Boltzmann equation in r²SCAN run on Cs3AgGe4 (Pmmn), temperature: 300 finished: average κ_L at room temperature (BTE, r2SCAN) = 0.43 W m⁻¹ K⁻¹
DFT (r2SCAN) run on LiPS4 (C2/m) finished: net spin moment = 0.00 μB per atom
anisotropic Eliashberg theory in PBEsol run on BaTl3 (P63/mmc) finished: anisotropic Eliashberg T_c = 2.0 K
r²SCAN with independent particles and HSE06's gap, at long wavelengths run on LiCa3NbN4 (P-1), gap: HSE06, wavelength: 800, thickness: 500 finished: static refractive index in the independent-particle approximation = 2.31, Δn(ω→0) in the IPA = 0.120
r²SCAN, from the optical spectrum run on ThAl2C2 (P63/mmc) finished: intraband plasma energy ħω_p = 3.28 eV
r²SCAN, averaged at 300 K run on 2H-CuScO2 (P63/mmc) finished: avg. m_h* = 3.23 m_0
DFT (r2SCAN) run on TlPb(CO3)F (P-6m2) finished: net spin moment = 0.00 μB per atom
DFT (r2SCAN) run on K2TaSbO6 (Fm-3m) finished: atomic volume = 12.6 Å³/atom
DFT (r2SCAN) run on Li2BeB (R3m) finished: D_calc = 1.31 g/cm3, cohesion energy = 3.11 eV/atom, electronic density of states at the Fermi level N(E_F) = 0.364 per eV per atom
r²SCAN+rVV10 run on Ac2Cu2I (P-6m2) finished: atomic volume = 29.8 Å³/atom
at 1064 nm, r²SCAN carried to HSE06's gap by Miller's rule run on Li2Tl2SiO4 (C2), wavelength: 1064 finished: effective NLO coefficient at 1064 nm for optimised phase-matching angles = 5.81 pm/V, NLO FOM d²/n³ (phase-matched, 1064 nm) = 4.24 pm²/V², Kurtz–Perry effective NLO coefficient d_KP at a fundamental wavelength of 1064 nm = 6.86 pm/V, d_max at 1064 nm for E(2ω) ∥ E(ω) = 11.44 pm/V
r²SCAN+rVV10 run on Cs2CrSnBr6 (P4/mmm) finished: formation enthalpy = -1.39 eV/atom
PBEsol, harmonic run on Rb2NaZn3P3 (P-62m), element: Na finished: lowest Γ-point optical phonon frequency (PBEsol, negative if imaginary) = 49 cm⁻¹, highest zone-centre vibrational frequency in PBEsol neglecting LO–TO splitting = 376 cm⁻¹, PBEsol-calculated frequency of the lowest-lying cell-doubling phonon (negative for an unstable mode) = 37 cm⁻¹, most negative phonon frequency (PBEsol, 0 if no imaginary modes) = 0 cm⁻¹, maximum lattice vibrational frequency at the PBEsol level = 376 cm⁻¹, average phonon wavenumber in GGA-PBEsol = 158 cm⁻¹
anisotropic Eliashberg theory in PBEsol run on W2B (tungsten hemiboride) (I4/m) finished: anisotropic Eliashberg T_c = 5.6 K; vs measured: W2B (I4/mcm): superconducting temperature 3.1 K
hybrid DFT (HSE06) run on LiTbMo2O8 (C2) (remark: 4f levels left out) finished: calculated smallest direct band-gap energy E_g,dir = 4.63 eV
DFT (r2SCAN) run on LiHfF5 (C2/c) finished: D_calc = 5.24 g/cm3, cohesion energy = 5.58 eV/atom
r²SCAN+rVV10 run on RbKI2O4F4 (P21) finished: hydrostatic charge constant (d_h) = 6.4 pC/N, minimum principal converse piezoelectric coefficient d with the field along the polar axis = -8.1 pC/N, maximum shear-mode piezoelectric charge coefficient = 21.1 pC/N, k²_max (thickness-shear mode) = 8.2 %
r²SCAN+rVV10 run on K2SnTe2 (Immm) finished: D_calc = 4.09 g/cm3, energy relative to competing phases = 201 meV atom⁻¹, cohesion energy = 2.78 eV/atom, electronic density of states at the Fermi level N(E_F) = 0.41 per eV per atom
DFT (r2SCAN) run on Sb2(AsO4)(PO4) (P21/m) finished: electron density-of-states effective mass = 3.67 m_0, m*_e along the lightest axis = 0.64 m_0, maximum directional electron effective mass = 2.72 m_0, vertical energy gap from the conduction band edge to the next band up = 0.04 eV, hole DOS mass = 2.36 m_0, lowest hole effective mass in any crystal direction = 0.49 m_0
r²SCAN+rVV10 run on RbTl2F3 (I4/mmm) finished: net spin moment = 0.00 μB per atom
DFT (r2SCAN) run on YMgOsH6 (F-43m) finished: net spin moment = 0.00 μB per atom
hybrid DFT (HSE06) run on Cs2TiS3 (Cmcm) finished: calculated electronic band gap = 2.28 eV
DFT (r2SCAN) run on Rb2NaTa3O9 (Amm2), no spin finished: atomic volume = 12.9 Å³/atom
r²SCAN+D4 run on TeI (C2/m) finished: formation enthalpy = 0.01 eV/atom; vs measured: TeI (α, P-1): formation enthalpy -7.95 kJ/mol (298.15 K, vapour pressure)